DFT results

* calcium nitride(10-11) surface (space group P-3m1, #164), 8.9 Å thick film: HSE06 computed band gap 1.5 eV; vs experimental value: bulk Ca3N2 (α, anti-bixbyite, Ia-3): band gap 1.55 eV
* La2PbGe2 (space group P4/mbm): PBEsol computed band gap 0.0 eV
* AuAlS<sub>2</sub>(101) surface (space group P4<sub>2</sub>/m, #84), 12.5 Å thick film: HSE06 computed band gap 3.8 eV
* diyttrium carbide, (001)-oriented film, about 8 Å thick, with scandium in place of the outermost yttrium: HSE06 computed band gap 0.0 eV
* RbKSc<sub>2</sub>As<sub>2</sub>O(100) surface (space group I4mm, #107), 4.3 Å thick film: HSE12s computed band gap 1.1 eV
* BaPtIn3 (space group P4/nmm), (100) surface, 7.2 Å film: r²SCAN computed band gap 0.0 eV
* BaMg<sub>2</sub>AuSi(100) surface (space group I4mm, #107), 6.8 Å thick film: PBEsol computed band gap 0.0 eV
* Ta5Nb4Ru (space group P4/mmm): r2SCAN+SOC computed band gap 0.0 eV